Calculated properties

| Compound | Symmetry | System | Method | Remark | Result |
|---|---|---|---|---|---|
| Hf7CN6 | R-3m | under biaxial strain of +2% in the (0001) plane | DFT (r2SCAN) | - | lattice constant a 3.267 Å; lattice constant c 54.09 Å; density 13.40 g/cm³; mean distance to the nearest neighbour 2.275 Å; shortest distance from Hf to its first shell of neighbours 2.270 Å; longest distance from Hf to its first shell of neighbours 2.330 Å |
| V2CN | R-3m | - | PET-OMAD-S (machine-learned potential) | - | volume 9 Å³ per atom |
| HgSiNP | P3m1 | - | rSCAN | - | hole mass (harmonic mean over directions) 0.298 m_e |
| Cr5Te8 | P-3m1 | external pressure of 0.5 GPa | MACE-MPA-0 (machine-learned potential) | - | volume 26 Å³ per atom |
| h-BN | P63/mmc | +1.6% uniaxial strain along [11-20], other dimensions held | DFT (LDA) | - | lowest optical phonon at the zone centre (negative if imaginary) 59.87 cm⁻¹ |
| NiCu5 | C2/m | under biaxial strain of -1% in the (001) plane | PET-OMAD-S (machine-learned potential) | - | volume 11 Å³ per atom |
| SnP3 | R-3m | - | DFT (r2SCAN) | - | formation energy 0.0 eV per atom |
| Ga5N2P2As | I-4m2 | - | DFT (PBEsol) | doubtful | density of states within about 0.2 eV of the Fermi level 0.041 states/eV per atom |
| W7Mo | P-4m2 | +3% [110] uniaxial strain | DFT (r2SCAN) | - | lattice constant a 5.100 Å; lattice constant c 5.027 Å; density 17.58 g/cm³; mean distance to the nearest neighbour 2.601 Å; shortest distance from W to its first shell of neighbours 2.513 Å; longest distance from W to its first shell of neighbours 3.160 Å |
| RuNi2 | Fm-3m | - | DFT (PBE) | doubtful | mean Fermi velocity 1.803 10⁵ m/s |
| Ruddlesden-Popper Sr2ZrO4 | I4/mmm | - | GLLB-SC | - | computed smallest direct gap 6.295 eV |
| MgY2GeO6 | P4/mmm | - | WC | - | computed band gap 2.7 eV |
| InGaSb2 | P3m1 | - | PET-OMat-S (machine-learned potential) | - | elastic constant C44 17.94 GPa; Poisson's ratio (Hill average) 0.273; Vickers hardness (empirical estimate) 3.175 GPa; longitudinal speed of sound in a polycrystal 3.554 km/s; transverse speed of sound in a polycrystal 1.987 km/s; elastic Debye temperature 204.6 K |
| B5P3N2 | R3m | - | PET-OMAD-S (machine-learned potential) | without LO-TO splitting | highest zone-center phonon 993 cm⁻¹ |
| SrZn3O4 | R-3m | - | DFT (PBEsol) | - | electron effective mass 0.22 electron masses |
| CoAuSi2 | Pmn21 | -3.6% [100] uniaxial strain | DFT (PBE) | - | volume 14 Å³ per atom |
| Ba10InAl10Bi | Pmm2 | under biaxial strain of +1.6% in the (001) plane | SevenNet-l3i5 (machine-learned potential) | - | volume 34 Å³ per atom |
| MoRu | P-6m2 | -0.8% biaxial strain in the (0001) plane | PET-MAD-S 1.6 (machine-learned potential) | - | lowest optical phonon at the zone centre (negative if imaginary) 114.3 cm⁻¹ |
| 3C-barium ruthenate | - | - | DFT (PBEsol) | - | density of states within about 0.2 eV of the Fermi level 0.612 states/eV per atom; spin polarisation near the Fermi level 4.08 %; largest spin moment on one atom 0.968 μB |
| ZnGaAlO4 | Imma | under biaxial strain of +3% in the (100) plane | DFT (r2SCAN) | - | energy relative to the unstrained cell 21.95 meV/atom; mean in-plane stress, positive in tension 11.60 GPa |
| LiFe6SnGe3 | R3m | -0.8% biaxial strain in the (0001) plane | DFT (PBE) | - | magnetic moment 1.1 μB per atom |
| PtCu5 | P2/m | - | MACE-MPA-0 (machine-learned potential) | - | shear modulus (Hill average) 54.11 GPa; Young's modulus (Hill average) 144.8 GPa |
| L11 NiCu | R-3m | - | DFT (PBE) | - | density of states within about 0.2 eV of the Fermi level 0.910 states/eV per atom; mean Fermi velocity 3.307 10⁵ m/s |
| PbCdI4 | P3m1 | +1.2% biaxial strain in the (0001) plane | PBE+D3(BJ) | - | volume 39 Å³ per atom |